DFT-LDA run on MoReS₄ (P6̄m2) finished: N(EF) = 0.890 states/eV per atom
DFT-LDA run on rock-salt titanium nitride, external pressure of 6 GPa finished: N(EF) = 0.385 states/eV per atom, average electron speed at the Fermi level = 7.651 10⁵ m/s
DFT (PBEsol) run on nitinol (P4/nmm), under biaxial strain of +3% in the (001) plane, other dimensions fixed finished: N(EF) = 1.426 states/eV per atom, average electron speed at the Fermi level = 1.878 10⁵ m/s, E_strained − E_unstrained = 23.68 meV atom⁻¹
DFT (PBEsol) run on Cu₅NiSn₂ (Amm2), external pressure of 7.5 GPa finished: N(EF) = 0.371 states/eV per atom
DFT (PBE) run on vanadium nitride (P6₃/mmc) finished: N(EF) = 0.555 states/eV per atom, average electron speed at the Fermi level = 2.411 10⁵ m/s, E − E_rocksalt = -84.51 meV atom⁻¹
DFT-LDA run on CSi₃ (P4̄m2), external pressure of 9 GPa finished: N(EF) = 0.151 states/eV per atom, average electron speed at the Fermi level = 3.698 10⁵ m/s
PBE+D3(BJ) run on hafnium silicon telluride (P4/nmm) (remark: doubtful) finished: N(EF) = 0.102 states/eV per atom
r2SCAN meta-GGA run on CaCu5-type YCu₅ finished: N(EF) = 0.509 states/eV per atom